Calculations on Cs2RbLuH6 [Fm-3m] with r2SCAN yield a ΔH_f of -0.40 eV per atom.
Calculations on the (0 1 0) orthorhombic Ti5Mg2C2N5 surface [#71] with r2SCAN yield a vacuum work function of 3.64 eV.
Calculations on triclinic In7Cd15HgCu8BS32 [#1] with HSE06 yield a calculated E_gap of 1.48 eV.
Calculations on CaScAl3O7 [P-1] with HSE06 yield a calculated minimum direct band gap of 6.27 eV, a mass density of 2.86 g/cm³ and a formation energy with respect to competing phases of 34 meV atom⁻¹.
With HSE06, we obtain for triclinic ReSb5O28S4 [#1] a calculated band gap with SOC of 2.80 eV.
Calculations on trigonal IrAl8In7O24 [#164] with r2SCANh yield a calculated band gap with SOC of 2.10 eV, a mass density of 6.21 g/cm³ and a formation energy with respect to competing phases of 45 meV atom⁻¹.
With r2SCAN, we obtain for the (0 2 1) orthorhombic Ga2Zn2O5 surface [#63] an E_vac − E_VBM of 5.92 eV.
With HSE06, we obtain for rhombohedral VAl2FeO6 [#146] (remark: the magnetic order is undecided) a largest atom-resolved magnetic moment of 3.95 Bohr magnetons, a μ_0M of 0.00 T and an energy of the lowest non-ferromagnetic order relative to the ferromagnetic state of -55 meV per magnetic atom.